Simulation summary

We ran r²SCAN molecular dynamics on one impact of a neutral 25 eV Ar atom on reconstructed a-SiO2 surface with F (incident along the surface normal, aim point 0.1 Å from the topmost Si, trajectory 0.89 Å from F (0.8 Å above the top) and 0.10 Å from Si (0.4 Å below the top), T = 0 K) (remark: not checked against measurements; one trajectory, not a mean; a learned potential made the glass) and found that its kinetic energy retained by the reflected argon is 2.89 eV, its scattered Ar energy normalized to its incident energy is 11.6 %, its final polar angle of the scattered Ar atom relative to the surface normal is 59 ° and its change in flight direction of the Ar projectile on reflection is 121 °.
When one impact of a neutral 25 eV Ar atom on pristine Si(100) in the p(2×2) asymmetric-dimer structure (incident at 30° from the normal, on a line that passes 0.69 Å from Si at the top and 1.27 Å from Si 1.4 Å below the top, slab at 0 K) is calculated with r²SCAN molecular dynamics (remark: not checked against measurements; one trajectory, not a mean), the kinetic energy retained by the reflected argon is 1.66 eV, the scattered Ar energy normalized to its incident energy is 6.6 %, the final polar angle of the scattered Ar atom relative to the surface normal is 36 ° and the change in flight direction of the Ar projectile on reflection is 125 °.
We ran r²SCAN molecular dynamics on one impact of a neutral 25 eV Ar atom on Ge(100)-(2×1):Cl with one Cl per dimer Ge atom (0° incidence, targeted 0.1 Å from the highest atom, which is Cl, passing 0.10 Å from Cl 2.0 Å over the top and 0.69 Å from Ge level with the top, 0 K slab) (remark: not checked against measurements; one trajectory, not a mean) and found that its kinetic energy retained by the reflected argon is 0.87 eV, its scattered Ar energy normalized to its incident energy is 3.5 %, its final polar angle of the scattered Ar atom relative to the surface normal is 28 ° and its change in flight direction of the Ar projectile on reflection is 152 °.